DFT results

Crystal & Symmetry & Case & Theory & Calculated energy band gap [eV] \\
\hline
orthorhombic MgH2OCl2 & Pnma & (001) facet, 5.6-Å-thick slab & HSE & 5.34 \\